Simulation summary

| Compound | Symmetry | Method | Remark | Calculated band gap E_g [eV] |
|---|---|---|---|---|
| O3SiZn | Pnma | PBE0 | - | 6.65 |
| TiSn4S6 | Cc | r2SCAN+rVV10 | - | 1.69 |
| Al3Bi4InK2Na2Sb12 | Pm | HSE06 | - | 0.69 |
| Al3Fe6MnV2 | Immm | r2SCAN | - | 0.34 |
| N2O | Pnma | HSE06 | - | 7.60 |
| Ge3O8Ti | Cmmm | G0W0 with spin-orbit coupling | - | 4.10 |
| AcGaN2 | P212121 | HSE06 | - | 3.07 |
| Cs4Ge2Hg3Se12Zn3 | C2/c | HSE06 | - | 1.89 |
| Bi8Te | Pnma | r2SCAN+rVV10 | - | 0.00 |
| Ge7O16Ti | Cmmm | HSE06 | - | 3.91 |
| Cl6F8NbO2Te2V | Cm | HSE06 | - | 4.01 |
| Li2CaSnGeTe4 | Cm | r2SCANh | - | 1.41 |
| Cs2F2O2Si | Pnma | HSE06 | - | 5.86 |
| GaNaP2Sn | P63mc | r2SCAN+rVV10 | - | 0.85 |
| OSSi | P212121 | HSE06 | - | 5.62 |
| Hg2O16SSm2W3 | P1 | HSE06 | 4f levels left out | 4.10 |